Calculated properties

Formula  Space group  Theory  Result
Zr2RhIn  No. 123  DFT (r2SCAN)  nearest neighbours (Zr–Rh) 2.84 Å; nearest neighbours (In–In) 3.09 Å
Ca2IrInN  No. 123  DFT (r2SCAN)  nearest neighbours (Ir–N) 1.90 Å; nearest neighbours (Ca–N) 2.56 Å; nearest neighbours (Ca–In) 3.19 Å
Ti2Pt3Zn2  No. 166  DFT (r2SCAN)  nearest neighbours (Pt–Zn) 2.54 Å; nearest neighbours (Ti–Pt) 2.58 Å
ScTi3Sn2N2  No. 156  DFT (r2SCAN)  nearest neighbours (Ti–N) 2.11 Å; nearest neighbours (Sc–N) 2.19 Å; nearest neighbours (Ti–Sn) 2.92 Å
LaCuMgTe3  P21/m  r2SCAN+rVV10  nearest neighbours (Cu–Te) 2.61 Å; nearest neighbours (Mg–Te) 2.87 Å; nearest neighbours (La–Te) 3.23 Å
La7C3I10  No. 2  r2SCAN+rVV10  nearest neighbours (C–C) 1.40 Å; nearest neighbours (La–C) 2.34 Å; nearest neighbours (La–I) 3.17 Å
In2CrF5  No. 2  r2SCAN+U  nearest neighbours (Cr–F) 1.89 Å; nearest neighbours (In–F) 2.36 Å
Sc4P3S  No. 65  DFT (r2SCAN)  nearest neighbours (Sc–P) 2.62 Å; nearest neighbours (Sc–S) 2.67 Å
CaSeO3·6H2O  No. 146  r2SCAN+rVV10  nearest neighbours (H–O) 0.98 Å; nearest neighbours (Se–O) 1.71 Å; nearest neighbours (Ca–O) 2.30 Å
hafnium monoboride (HfB)  No. 63  DFT (r2SCAN)  nearest neighbours (B–B) 1.91 Å; nearest neighbours (Hf–B) 2.51 Å
Cs3Ag2UBr9  No. 164  r2SCAN+U  nearest neighbours (Ag–Br) 2.72 Å; nearest neighbours (U–Br) 2.79 Å; nearest neighbours (Cs–Br) 3.68 Å
KLiUSe3  No. 11  r2SCAN+rVV10  nearest neighbours (Li–Se) 2.53 Å; nearest neighbours (U–Se) 2.75 Å; nearest neighbours (K–Se) 3.37 Å
Pb2MnCl6  No. 136  r2SCAN+U+rVV10  nearest neighbours (Mn–Cl) 2.54 Å; nearest neighbours (Pb–Cl) 2.87 Å
Ti3In2Ga  No. 65  DFT (r2SCAN)  nearest neighbours (In–Ga) 2.88 Å; nearest neighbours (Ti–Ti) 2.88 Å
CuAl2Cl8  P21/c  r2SCAN+rVV10  nearest neighbours (Al–Cl) 2.09 Å; nearest neighbours (Cu–Cl) 2.31 Å
C18H13N3O3  No. 2  r2SCAN+rVV10  nearest neighbours (H–O) 1.02 Å; nearest neighbours (C–H) 1.08 Å; nearest neighbours (O–N) 1.23 Å; nearest neighbours (C–N) 1.29 Å; nearest neighbours (C–O) 1.33 Å; nearest neighbours (C–C) 1.37 Å